* c-[CH(O)CHCHCHCHCHCHCH]* + O* → c-[C(O)CHCHCHCHCHCHCH]* + OH* on Cu(111): RPBE//rev-vdW-DF2 (remark: not checked against measurements) reaction energy with each species adsorbed separately -1.06 eV
* SiO$_{2}$(101) surface (α-cristobalite) bearing 4.9 OH/nm² as single silanols, reaction O-InMe2* + O3 → O-InMe(CH2-OOOH)* (oxidant's insertion; following O-H* + InMe3 → O-InMe2* + CH4; the grafted In is bonded to one O and one OH of the surface), 1.63 nm² supercell: rev-vdW-DF2//r2SCAN+rVV10 (remark: not checked against measurements) product energy referenced to the separated reactants -1.81 eV, reaction energy ΔE, separated reactants → product, at the most favorable site found -2.10 eV
* a-HfO$_{2}$ with a surface OH coverage of 6.7 per nm², reaction O-H* + HfCp(NMe2)3 → O-Hf(C5H5)(NMe2)2* + HNMe2 (HfCp(NMe2)3 = (cyclopentadienyl)tris(dimethylamido)hafnium) at a full inhibitor layer of bis(dimethylamino)dimethylsilane (bound by SiMe2(NMe2)2 + H* → SiC4H12N* + C2H7N; 1.7 per nm²), less one molecule per cell,, surface cell area 1.19 nm²: r2SCAN+rVV10 (remark: not checked against measurements; one patch of a glass that a learned potential made) reaction energy to the adsorbed products, relative to the separated reactants -1.51 eV, E(separated products) − E(separated reactants) -1.15 eV
* the reaction Al(C2H5)(EtCp)* → Al(EtCp)* + C2H5* on Al-terminated RuAl(100): r2SCAN+rVV10//rev-vdW-DF2 (remark: this method puts whole depositions too far uphill) reaction energy with each species adsorbed separately 0.40 eV
* native copper oxide modeled as Cu$_{2}$O(100) with 5.6 bridging OH nm⁻², reaction [C2H3O2]* + Ru(tmm)(CO)3 → [C2H3O2]Ru(tmm)(CO)2* + CO (Ru(tmm)(CO)3 = tricarbonyl(trimethylenemethane)ruthenium) at a full inhibitor layer of acetic acid (bound by AcOH + OH* → C2H3O2* + H2O; 5.6 per nm²), less one molecule per cell,, surface cell area 1.43 nm²: r2SCAN+rVV10 (remark: not checked against measurements) reaction energy to the adsorbed products, relative to the separated reactants 0.88 eV, E(separated products) − E(separated reactants) 0.97 eV
* the reaction Ti(NH)I3* + H* → Ti(NH)I2* + HI* on N/Ti-terminated TiN(100): r2SCAN+rVV10//rev-vdW-DF2 (remark: this method puts whole depositions too far uphill) reaction energy with each species adsorbed separately 1.93 eV
* the reaction NO* → N* + O* on Rh(211): r2SCAN+rVV10//rev-vdW-DF2 (remark: not checked against measurements; the slab's lower magnetic state isn't used) reaction energy with each species adsorbed separately -1.21 eV
* the reaction SiClCH3* → SiCH3* + Cl* on Ni(111): optB88-vdW//rev-vdW-DF2 (remark: not checked against measurements) reaction energy with each species adsorbed separately -0.44 eV
* reaction NiCp(NO)* → Ni(NO)* + (Cp)* on Ni-terminated δ-Ni2Si(100) (axes b < a < c): RPBE//rev-vdW-DF2 (remark: this method puts whole depositions too far uphill) reaction energy with each species adsorbed separately 0.07 eV
* mono-H-terminated Si(111), one H per top-layer Si, etch step (*Si)3SiF + H2O2(g) → (*Si)2SiF(OH) + *Si(OH) (H2O2 breaking the Si-Si back bond), 1.15 nm² supercell: ωB97M-V//r2SCAN+rVV10 (remark: not checked against measurements) energy of reaction, separated reactants to product -3.92 eV
* splitting of surface-bound MoOBr$_{3}$ into surface-bound MoBr$_{3}$ and one oxygen adatom on the molybdenum/silicon-terminated (110) face of tetragonal MoSi$_{2}$: rev-vdW-DF2 (remark: this method puts whole depositions too far uphill) reaction energy with each species adsorbed separately 0.36 eV
* splitting of CH$_{3}$C(CH)(O)C(CH)CH$_{2}$* into co-products CH$_{3}$C(O)C(CH)CH$_{2}$* and CH* on the (10$\bar{1}$1) face of ruthenium: optB88-vdW//rev-vdW-DF2 (remark: not checked against measurements) reaction energy with each species adsorbed separately -1.46 eV
* MoF(ad) + H(ad) → Mo(ad) + HF(ad) on Mo(111): r2SCAN+rVV10//rev-vdW-DF2 (remark: this method puts whole depositions too far uphill) reaction energy with each species adsorbed separately 2.02 eV
* hydroxylated m-ZrO$_{2}$($\bar{1}$11) surface (4.5 bridging OH/nm²), reaction C4H10O3P* + H2O → BuPO3H2 + OH* at a full inhibitor layer of butylphosphonic acid (bound by BuPO3H2 + OH* → PC4H10O3* + H2O; 4.5 per nm²), surface cell area 1.33 nm²: HSE06-D3(BJ)//r2SCAN+rVV10 (remark: r2SCAN+rVV10 missed its lab check on layers' densities and losses; other bonds change too; the reference surface relaxed to a lower form) E(separated products) − E(separated reactants) 2.12 eV, desorption energy E$_{des}$ of the gas-phase product 1.66 eV
* the reaction CHNH2* → CHNH* + H* on Si-terminated NbSi2(10-12): r2SCAN+rVV10//rev-vdW-DF2 (remark: not checked against measurements; the surface itself rearranges) reaction energy with each species adsorbed separately -0.38 eV
* reaction Ru(dmbd)(CO)2* → Ru(dmbd)(CO)* + CO* on Ru/Si-terminated CsCl-type RuSi(110), dmbd: 2,3-dimethylbutadiene: RPBE//rev-vdW-DF2 (remark: this method puts whole depositions too far uphill) reaction energy with each species adsorbed separately -0.71 eV
* the reaction Al(C2H5)Cl2* → Al(C2H5)Cl* + Cl* on Al-terminated Al3Ta(110): RPBE//rev-vdW-DF2 (remark: this method puts whole depositions too far uphill) reaction energy with each species adsorbed separately 0.35 eV
* bare (110) face of tungsten, reaction Mo(NtBu)2(NMe2)2 → Mo(NtBu)2(NMe2)* + NMe2* (Mo(NtBu)2(NMe2)2 = bis(tert-butylimido)bis(dimethylamido)molybdenum) at a full inhibitor layer of aniline (bound by aniline → C6H6N* + ½ H2; 2.0 per nm²), surface cell area 1.48 nm²: optB88-vdW//r2SCAN+rVV10 (remark: not checked against measurements) reaction energy to the adsorbed products, relative to the separated reactants -0.18 eV
* the reaction Ti(CH3CH(CH2)CH3)Cl3* + H* → TiCl3* + CH3CH(CH3)CH3* on Al-terminated Al3Ti(110): RPBE//rev-vdW-DF2 (remark: this method puts whole depositions too far uphill) reaction energy with each species adsorbed separately -0.88 eV
* reaction Ir(C2H4)(Cp)* → Ir(Cp)* + C2H4* on Si-terminated IrSi(011) (axes b < a < c): optB88-vdW//rev-vdW-DF2 (remark: this method puts whole depositions too far uphill) reaction energy with each species adsorbed separately -0.74 eV
* CH$_{2}$NCH* dissociation to CH$_{2}$* and HCN* on the mixed Ni/Si termination of NiSi(010) (b < a < c setting): r2SCAN+rVV10//rev-vdW-DF2 (remark: not checked against measurements) reaction energy with each species adsorbed separately -0.37 eV
* (100)-oriented Si$_{0.5}$Ge$_{0.5}$ with a 2×1 surface whose dimer atoms each carry one H, etch step (*Si)SiF3 + HF(g) → *SiH + SiF4(g) (HF breaking the last Si-Si back bond; once the site has reacted with 2 HF), Si–F = 1.58/1.59/1.59 Å and Si–Si = 2.33 Å at the reacting Si before scission of its 2.33 Å bond, 1.22 nm² supercell: HSE06-D3(BJ)//r2SCAN+rVV10 with a CCSD(T) cluster correction (remark: not checked against measurements; may include the relief of strain in an etched pit; one random arrangement of the alloy) net energy change from isolated reactants to isolated products -1.50 eV, reaction energy before product desorption (relative to isolated reactants) -1.80 eV, desorption energy E$_{des}$ of the volatile product 0.30 eV
* ligand dissociation (Ti(CH$_{3}$CH(CH$_{2}$)CH$_{3}$)(CH$_{3}$)Cl$_{2}$* → Ti(CH$_{3}$)Cl$_{2}$* + CH$_{3}$CH(CH$_{2}$)CH$_{3}$*) on the Al termination of γ-TiAl(110): r2SCAN+rVV10//rev-vdW-DF2 (remark: this method puts whole depositions too far uphill; the energy of spin polarization is rev-vdW-DF2's; the slab's lower magnetic state isn't used) reaction energy with each species adsorbed separately 0.41 eV
* reaction SiHI2* → SiI2* + H* on Si-terminated ZrSi2(021) (axes c < a < b): r2SCAN+rVV10//rev-vdW-DF2 (remark: not checked against measurements) reaction energy with each species adsorbed separately -0.45 eV
* CH$_{2}$CCH* + O* → CH$_{2}$CC* + OH* on Ir(211): r2SCAN+rVV10//rev-vdW-DF2 (remark: not checked against measurements) reaction energy with each species adsorbed separately -0.15 eV
* reaction MoH2(Cp)* → MoH(Cp)* + H* on Mo/N-terminated β-Mo2N(001): RPBE//rev-vdW-DF2 (remark: this method puts whole depositions too far uphill) reaction energy with each species adsorbed separately 0.27 eV
* the reaction CHC* → CH* + C* on Al/Co-terminated CoAl(110): rev-vdW-DF2 (remark: not checked against measurements) reaction energy with each species adsorbed separately 0.10 eV
* organosilicate glass (SiCOH) with CH2 as a quarter of its bridges (modelled as Si32C16O48H32), reaction Si-O + HCl → Si-Cl + H-O of one molecule with one Si-O bond, at one 1.62 Å bond picked as typical, with the attacked Si bonded to 4 O, and the leaving O to 2 Si at an angle of 144° to the bond: r2SCAN on r2SCAN+rVV10 geometries (remark: the same calculation in r2SCAN+rVV10 missed its lab check on reaction energies; the glass is a bond-switching model; the attacked bond doesn't fully break) net reaction energy E$_{rxn}$ (reference: molecule in vacuum and empty glass matrix, negative values favorable) 1.05 eV
* reaction AlH2(N(CH3)2)* → AlH(N(CH3)2)* + H* on Al-terminated θ-CuAl2(001): rev-vdW-DF2 (remark: this method puts whole depositions too far uphill) reaction energy with each species adsorbed separately 0.21 eV
* reaction of an adsorbed fluorine atom with Si$_{2}$H$_{6}$* to produce surface-bound SiH$_{3}$SiH$_{2}$ and HF species on the Si-terminated C49-TiSi$_{2}$(021) facet (unit cell with a < c < b): r2SCAN+rVV10//rev-vdW-DF2 (remark: not checked against measurements) reaction energy with each species adsorbed separately 0.34 eV
* SiCl$_{3}$N(CH$_{3}$)$_{2}$* → SiCl$_{2}$N(CH$_{3}$)$_{2}$* + Cl* on the Si-terminated Mo$_{3}$Si(110) surface: r2SCAN+rVV10//rev-vdW-DF2 (remark: not checked against measurements; an adsorbed state has a lower form, perhaps behind a barrier) reaction energy with each species adsorbed separately -1.03 eV
* SiFI* → SiI* + F* on Co/Si-terminated CoSi(100): optB88-vdW//rev-vdW-DF2 (remark: not checked against measurements) reaction energy with each species adsorbed separately 0.14 eV